Simulation summary

Compound & Space group & Case & Theory & Remark & Result \\
\hline
a-InGaZnO (In:Ga:Zn = 2:1:1) & - & O atom (bonded to 1 In and 3 Zn; 3.29 Å from the defect) at interstitial H (charge -1; as a hydroxyl; nearest metals Zn at 2.5 Å, Zn at 2.6 Å, In at 2.6 Å, In at 2.8 Å and Ga at 2.8 Å) & HSE06 on r2SCAN geometries & such values missed their lab check; a learned potential made the glass; metals trap two of the electrons, and in HSE06 such forms are almost never as stable as charge +1; includes a lasting rearrangement of the glass & oxygen-17 quadrupolar coupling C_Q -2.32 MHz \\
gas-phase reaction HfCl4 + C6H5OH → Hf(OC6H5)Cl3 + HCl & - & second reactant: a molecular model of a phenolic hydroxyl; surface modeled: an oxidised carbon mask, or a resist & ωB97M-V//ωB97X-D3(BJ) & not checked against measurements & heat of reaction ΔH at 298 K 0.8 kJ mol⁻¹; reaction free energy ΔG at 100 °C and 1 bar 0.3 kJ mol⁻¹; reaction free energy ΔG at 200 °C and 1 bar 1.1 kJ mol⁻¹; reaction free energy ΔG at 300 °C and 1 bar 1.9 kJ mol⁻¹; reaction free energy ΔG at 400 °C and 1 bar 2.8 kJ mol⁻¹ \\
yttrium and niobium co-doped HfO$_2$, monoclinic P21/c polymorph, 3.12% and 3.12% of cation sites respectively & - & zero stress, one Hf$_{30}$YNbO$_{64}$ special quasirandom structure (SQS) & r2SCAN+rVV10 & not checked against measurements & relative energy with respect to the ferroelectric Pca2_1 phase -40.5 meV per formula unit \\
HfReSi & P-62m & cell and coordinates from the r²SCAN meta-GGA & r2SCAN & - & ballistic conductance per unit area across the (0001) plane 0.291 ×10¹⁵ S/m²; ballistic conductance per unit area across the (10-10) plane 0.140 ×10¹⁵ S/m²; ballistic conductance per unit area across the (11-20) plane 0.146 ×10¹⁵ S/m²; ballistic conductance per unit area across the (10-11) plane 0.271 ×10¹⁵ S/m² \\